Calculated properties

Cl on O's site in amorphous InGaZnO4, Fermi level at the conduction band minimum, against ½Cl2 and ½O2 by DFT-HSE06 (remark: a learned potential made the glass; not checked against measurements; some of its traps are shallow in r2SCAN, and may ionise in a larger cell) -> formation energy spread (1σ) over sites at charge -1 0.65 eV